[DFT-r2SCAN] Zn4S3O in Cm (remark: doubtful: it includes the strain energy of another functional's geometry): formation energy = -1.07 eV per atom
[r²SCAN+rVV10] PdSeS in Pca21, #29 (remark: doubtful: it includes the strain energy of another functional's geometry): formation energy = -0.35 eV per atom
[AM05] ScTaFe3Pt3 in P-4m2 (remark: doubtful: it includes the strain energy of another functional's geometry): formation energy = -0.52 eV per atom
[DFT-PBE] YSi in Fm-3m, #225: formation energy = -0.47 eV per atom; vs experiment: YSi (Cmcm): formation enthalpy = -135 kJ/mol (298 K)
[DFT-r2SCAN] AgCu2Sn in F-43m, #216: formation energy = 0.17 eV per atom
[DFT-PBE] NaNbOH3 in P-1: formation energy = -0.59 eV per atom
[rev-vdW-DF2] ReTe2 in P-3m1: formation energy = 0.32 eV per atom
[DFT-r2SCAN] Ba3ZrSn2O9 in Cmmm, #65 (remark: doubtful: it includes the strain energy of another functional's geometry): formation energy = -2.86 eV per atom